DFT results

Crystal  Case  Theory  Remark  In 1s binding energy shift in the initial-state approximation, relative to the In mean in the pristine film [eV]  Change in the atom's initial-state In 1s binding energy on introducing the defect [eV]
amorphous In-Zn oxide (In:Zn = 1:2)  In atom (bonded to 6 O; 2.25 Å from the defect) at an O vacancy holding two H (charge 0; as two H on metals; the missing O was bonded to 4 In; nearest metals In at 2.3 Å, In at 2.6 Å, In at 2.6 Å, In at 2.8 Å and Zn at 3.0 Å)  r²SCAN  not checked against measurements; a learned potential made the glass; with the core hole its sign may differ  -0.22  -0.48